Computed values

When a V_Se⁰ center (7-fold site) in Cs₂SrSn₂Se₄ (cesium strontium tin selenide) (C2/m, #12) (27-atom simulation cell) is calculated with HSE, the calculated widest DOS gap near the Fermi level E_F is 1.137 eV and the calculated highest occupied to lowest unoccupied eigenvalue gap is 1.137 eV. We ran PET-MAD-S 1.6 (machine-learned potential) on MgBe7C4 (P-43m) and found that its formation energy from the elements is -0.1 eV/atom. We ran r²SCAN on Au substituting for Ag in Nb6PtAg (Pm-3) (1 in 4) and found that its DOS within ~0.4 eV of E_F is 1.025 states/eV per atom. When the (112̄0) face of ZrIrAs (zirconium iridium arsenide) (P6̄m2, #187) (8.7 Å thin film) is calculated with GGA-PBEsol, the work function is 4.2 eV. We ran r²SCAN on LaY₄As₅ (lanthanum yttrium arsenide) (C2/m, #12) and found that its DOS within ~0.2 eV of E_F is 0.070 states/eV per atom. We ran r²SCAN on an As_Se center in Mg₂Zn₂SeTe₃ (Pm, #6) (on 1 of 4 sublattice sites) and found that its calculated widest DOS gap near the Fermi level E_F is 1.401 eV and its calculated highest occupied to lowest unoccupied eigenvalue gap is 0.000 eV. When the (110) face of intermetallic Ti₂VSn (P4/mmm, #123) (7.0 Å thin film) is calculated with r²SCAN (remark: doubtful: it includes the strain energy of another functional's geometry), the surface formation energy is 1.7 J/m^2. When the (100) surface of SrMgZnGa2 (I-4m2) (4.4 Å film) is calculated with optB88-vdW (remark: doubtful: it includes the strain energy of another functional's geometry), the surface formation energy is 1.0 J/m^2. When a Mn_Zn center in MgZnO₂ (magnesium zinc oxide) (I4̄2d, #122) (1-in-8 doping, with +0.75% equibiaxial strain parallel to (001)) is calculated with HSE (remark: doubtful), the calculated widest DOS gap near the Fermi level E_F is 2.429 eV. As measured, Mg0.5Zn0.5O (alloy) has a band gap of 4.5 eV (film). When the (100) face of intermetallic SrAgCu (I4̄m2, #119) (6.4 Å thin film) is calculated with HSE (remark: doubtful: it includes the strain energy of another functional's geometry), the surface formation energy is 0.7 J/m^2. When W₃SeO₁₂ (C2, #5) is calculated with HSE (remark: doubtful: it includes the strain energy of another functional's geometry), the ΔE_mix vs. P6322 SeO₃ and P6322 WO₃ is -1.190 meV per atom. When a neutral F vacancy in NaAgF2 (P63/mmc) (32-atom cell, from the pure elements) is calculated with GGA-PBEsol, the energy of formation is 3.6 eV. When the (100) face of Sc₃SeS₂ (Immm, #71) (3.7 Å thin film) is calculated with GGA-PBEsol, the work function is 3.2 eV. We ran r²SCAN on intermetallic Ba₃Pd₂Zn₄ (C2/m, #12) and found that its DOS within ~0.2 eV of E_F is 0.639 states/eV per atom. When an I_Ru⁰ center in RuI₃ (ruthenium iodide) (P6₃/mcm, #193) (24-atom simulation cell) is calculated with DFT-LDA, the DOS within ~0.4 eV of E_F is 0.766 states/eV per atom. When a sheet of NbMo2SSe5 (Cm) (1 layer) is calculated with vdW-DF2, the DOS within ~0.2 eV of E_F is 0.399 states/eV per atom.